With r2SCAN+rVV10, we obtain for Hf<sub>2</sub>Te<sub>3</sub> (#148) a shear modulus of 40 GPa and a modulus of elasticity in tension of 99 GPa.